## AlTaO3 (C2/m)
a calculation of effective masses (r2SCAN on HSE06's structure, without spin-orbit coupling) results
energy of the lowest opposite-spin conduction state above the conduction band minimum: 0.00 eV
CB to CB+1 separation ΔE at the CBM k-point: 0.62 eV
smallest energy separation to the next band among states near the valence band maximum: 1.10 eV
minimum eigenvalue of the hole effective-mass tensor: 0.60 m0
largest principal effective mass of holes: 16.89 m0
magnitude of the exchange splitting of the valence band edge: 0.00 eV

## Eu3CdO (Pm-3m), (100) surface
RPBE results
RPBE-calculated nitrogen adsorption energy ΔE_N*: -0.95 eV

## Cs3ZnBr5 (I4/mcm)
DFT-HSE06 results
calculated smallest direct band-gap energy E_g,dir: 5.08 eV
calculated E_gap with SO coupling: 4.91 eV

## Ca3Mg2Au2P4 (P-3m1)
DFT-HSE06 results
calculated band gap: 0.1 eV

## CaYScO4 (Pnma)
DFT-HSE06 results
calculated band gap: 5.2 eV

## Ti3GeN2 (P6_3/mmc)
DFT-PBEsol results
cell volume per atom: 11 Å3/atom

## La3PtI3 (I4_132), (211) surface
r2SCAN+rVV10 results
surface energy: 0.6 J/m^2

## Cu2CdSiTeSe3 (Cm)
DFT-HSE06 results
net magnetic moment μ: 0.0 μ_B/atom

## Gd24Ga7BO48 (Cm)
DFT-r2SCAN results
bulk modulus B: 142 GPa

## NaLiS (P4/nmm), (001) surface
r2SCAN+rVV10 results
surface energy: 0.4 J/m^2

## Co2Ni5 (C2/c), (51-1) surface
DFT-r2SCAN results
surface energy: 2.4 J/m^2

## Mg3Rh3Ga (Cmmm), (310) surface
DFT (LDA) results
surface energy: 1.7 J/m^2

## NaYAu2 (Fm-3m), no spin
DFT-r2SCAN results
modulus of rigidity (G): 20.4 GPa
modulus of elasticity in tension: 55.9 GPa

## CaLu2O4 (Pnma), interstitial Mg atom (Mg_i)
DFT-r2SCAN results
binding energy of an extra magnesium atom to the host lattice: -4.96 eV
intercalation voltage for one added Mg atom: -2.48 V
lattice volume expansion due to a single magnesium interstitial: 11.0 Å3
change in total magnetic moment of the cell on adding one Mg atom: 2 μB

## Rb8Li8Mg7VO16 (P1)
DFT-r2SCAN results
cell volume per atom: 14 Å3/atom

## CdAlSbTe (R3m), (11-20) surface
DFT-r2SCAN results
remark: on (11−20), C next to Al, H to Al and Sb
energy barrier for CH4 dissociation from the molecularly adsorbed state (r²SCAN): 1.56 eV
activation barrier E_a for dissociative adsorption of CH4(g) calculated with the r2SCAN functional: 1.468 eV
final-state energy for CH4 dissociation onto adjacent sites (r2SCAN): 0.44 eV
E_TS for CH4 dissociation in r2SCAN: 1.47 eV